Calculated properties

Cl1 O2 Rb1 [Cmcm] was studied in r2SCAN, where its shear modulus equals 8.5 GPa, its Young's modulus E equals 22.5 GPa, its Poisson ratio equals 0.32, its D_calc equals 3.17 g/cm3, its inverse volume compressibility equals 19.1 GPa and its A^U equals 0.78.
Within r2SCAN, Cu1 Rh2 Ta1 [Fm3̄m] is found to have a shear modulus of 60.9 GPa, a Young's modulus E of 169 GPa, a Poisson ratio of 0.39, a D_calc of 13.2 g/cm3, an inverse volume compressibility of 249 GPa and an A^U of 6.5.
B2 Co5 Ga1 Hf2 [P4/mbm] was studied in r2SCAN, where its shear modulus equals 116 GPa, its Young's modulus E equals 294 GPa, its Poisson ratio equals 0.27, its D_calc equals 11 g/cm3, its inverse volume compressibility equals 213 GPa and its A^U equals 0.41.
Ga2 Ir1 Rh1 [Fm3̄m] was studied in r2SCAN, where its shear modulus equals 64.2 GPa, its Young's modulus E equals 176 GPa, its Poisson ratio equals 0.37, its D_calc equals 13.2 g/cm3, its inverse volume compressibility equals 228 GPa and its A^U equals 0.32.
dinickel germanide [P6₃/mmc] was studied in r2SCAN, where its shear modulus equals 51.3 GPa, its Young's modulus E equals 142 GPa, its Poisson ratio equals 0.38, its D_calc equals 9.14 g/cm3, its inverse volume compressibility equals 196 GPa and its A^U equals 0.99.
Within r2SCAN+U, Cr1 O12 P3 V2 [C2/c] is found to have a shear modulus of 58.0 GPa, a Young's modulus E of 155 GPa, a Poisson ratio of 0.34, a D_calc of 3.44 g/cm3, an inverse volume compressibility of 159 GPa and an A^U of 0.28.
C2HAgN4O2 [P21/c] was studied in r2SCAN+rVV10, where its shear modulus equals 9.2 GPa, its Young's modulus E equals 24.9 GPa, its Poisson ratio equals 0.35, its D_calc equals 3.38 g/cm3, its inverse volume compressibility equals 23.7 GPa and its A^U equals 4.0.
Al1 La1 Pd2 [P6₃/mmc] was studied in r2SCAN, where its shear modulus equals 32.2 GPa, its Young's modulus E equals 86.3 GPa, its Poisson ratio equals 0.34, its D_calc equals 7.55 g/cm3, its inverse volume compressibility equals 88.3 GPa and its A^U equals 0.24.